Computed values

Within PBEsol, Zr4AsC2S (P-6m2) (cell parameters taken from Zr4AsN2S) is found to have a phonon contribution to the basal-plane electrical resistivity at 300 K of 22.39 uOhm cm, a c-axis resistivity due to electron-phonon scattering at 300 K of 49.16 uOhm cm, an electron-phonon coupling parameter of 0.331 and a mean free path le of conduction electrons at 300 K of 7.158 nm.
Within r2SCAN, LuScAs2O8 (I-4m2) (sheared by +3% between the [001] and [100] axes) is found to have a mean nearest-neighbor separation of 1.767 Å.